DFT-HSE06 run on CsMnCl₃ (No. 166) (remark: not the ground state) finished: largest spin moment on one atom = 4.567 μB